## ScZr4Tl5 (P4/mmm)
PET-OMat-S (machine-learned potential) results
heat of formation: -0.1 eV atom⁻¹

## HfRu2NiGe2 (P-4m2)
GGA-PBEsol results
heat of formation: -0.3 eV atom⁻¹

## Ta2Ir5Rh (Amm2)
HSE results
remark: doubtful: it includes the strain energy of another functional's geometry
heat of formation: -0.8 eV atom⁻¹

## V3Nb3Ge2Si (P-62m), ferromagnetic
OFR2 results
remark: doubtful: it includes the strain energy of another functional's geometry
heat of formation: -0.5 eV atom⁻¹